Calculated properties

compound  symmetry  functional  volume-specific absorption cross-section σ_abs/V of a small sphere in H₂O (400–700 nm) [μm²/μm³]  volume-specific absorption cross-section σ_abs/V of a small sphere in H₂O (700–1350 nm) [μm²/μm³]
YAuGa2  Cmcm  r2SCAN  12  4.0
Ga4AuRh  Imma, No. 74  r2SCAN  20  2.8
Ni4IrZn3  Pmma  r2SCAN  16  3.4
ScCuP2  P4/nmm  r2SCAN  14  5.9
Al8Sc3Y  R3m, No. 160  r2SCAN  14  3.8
Co2LaPN  Cmcm, No. 63  r2SCAN  19  6.9
ordered ScGa4.5Al0.5  P4/mmm, No. 123  r2SCAN  7.2  1.9
La3Au2In  P4/mmm  r2SCAN  25  5.6
MoBa2N3  Cmce, No. 64  r2SCAN  9.8  12
Co2SmB2  I4/mmm, No. 139  r2SCAN  20  5.6
Ba2Ag5Ga5  Amm2  r2SCAN  15  4.7
Ga4Ni6Ca  P-6m2, No. 187  r2SCAN  21  4.7